Simulation summary

DFT (r2SCAN) gives W2C, amorphous phase (without spin polarization, covalent radii sum plus 0.45 Å tolerance for neighbours) (remark: a learned potential made the glass) a mean C–W bond distance of 2.19 angstrom and a mean W-W distance of 3.00 angstrom.